* reduced-density amorphous InGaZnO4 (ρ = 4.75 g cm⁻³), O atom (neighbours Zn at 1.87 Å (which has 3 O), Zn at 1.95 Å (4 O), Ga at 2.04 Å (3 O); 2.96 Å from the defect) at an O vacancy (charge 0; the missing O was bonded to 1 In and 2 Ga; nearest metals Ga at 1.5 Å, In at 1.9 Å, Ga at 2.7 Å, Zn at 3.2 Å and Zn at 3.3 Å), 1 eV broadening, energies calibrated against the measured ZnO peak: LAK with a full core hole on r2SCAN geometries (remark: not checked against measurements; a learned potential made the glass) cross section at the 1st of 3 maxima in the O K-edge NEXAFS spectrum 0.90 Mb, O K-edge XANES peak height (absolute cross section, 2nd of 3 peaks) 0.89 Mb, peak absorption cross section σ_peak at the oxygen K edge (3rd peak out of 3) 0.76 Mb